DFT results

PET-OMat-S (machine-learned potential) predicts that TiNi₂Si [No. 194] has a shear modulus (Hill average) of 94.69 GPa, a Young's modulus (Hill average) of 242.8 GPa, an elastic constant C11 of 335.5 GPa, an elastic constant C12 of 142.8 GPa, an elastic constant C13 of 103.2 GPa and an elastic constant C33 of 306.8 GPa.
MACE-MPA-0 (machine-learned potential) gives YScAlN₃ [No. 12] a shear modulus (Hill average) of 79.39 GPa, a Young's modulus (Hill average) of 207.1 GPa, a Poisson's ratio (Hill average) of 0.305, a longitudinal speed of sound in a polycrystal of 7.650 km/s, a transverse speed of sound in a polycrystal of 4.055 km/s and an elastic Debye temperature of 595.6 K.
SevenNet-0 (machine-learned potential) predicts that YRu₂Cu₂C [No. 123] has a shear modulus (Hill average) of 28.70 GPa, a Young's modulus (Hill average) of 81.13 GPa, an elastic constant C11 of 276.1 GPa, an elastic constant C12 of 109.0 GPa, an elastic constant C13 of 112.0 GPa and an elastic constant C33 of 204.3 GPa.
Stillinger-Weber (force field) predicts that Cd₅HgS₄Se₂ [No. 156] has a shear modulus (Hill average) of 34.71 GPa, a Young's modulus (Hill average) of 87.19 GPa, an elastic constant C11 of 108.1 GPa, an elastic constant C12 of 37.27 GPa, an elastic constant C13 of 33.19 GPa and an elastic constant C33 of 112.5 GPa.
PET-OMAD-S (machine-learned potential) predicts that ordered Hf₀.₅Zr₁.₅P [No. 107] has a shear modulus (Hill average) of 60.84 GPa, a Young's modulus (Hill average) of 159.7 GPa, an elastic constant C11 of 184.8 GPa, an elastic constant C12 of 146.6 GPa, an elastic constant C13 of 81.73 GPa and an elastic constant C33 of 289.0 GPa.
PET-OMat-S (machine-learned potential) gives Ba₃CaBiTe₂Br [No. 71] a shear modulus (Hill average) of 14.87 GPa, a Young's modulus (Hill average) of 37.49 GPa, a highest zone-centre vibration of the computed cell of 135.9 cm⁻¹, a Poisson's ratio (Hill average) of 0.261, a longitudinal speed of sound in a polycrystal of 3.043 km/s and a transverse speed of sound in a polycrystal of 1.732 km/s.
PET-MAD-S 1.6 (machine-learned potential) gives SrSnF₆ [No. 225] a shear modulus (Hill average) of 15.90 GPa, a Young's modulus (Hill average) of 43.30 GPa, an elastic constant C11 of 134.8 GPa, an elastic constant C12 of 10.92 GPa, an elastic constant C44 of 3.17 GPa and a Poisson's ratio (Hill average) of 0.362.
PET-OMat-S (machine-learned potential) gives CdHg₄Zn₃Te₈ [No. 156] a shear modulus (Hill average) of 14.93 GPa, a Young's modulus (Hill average) of 39.31 GPa, an elastic constant C11 of 55.61 GPa, an elastic constant C12 of 28.22 GPa, an elastic constant C13 of 21.42 GPa and an elastic constant C33 of 68.40 GPa.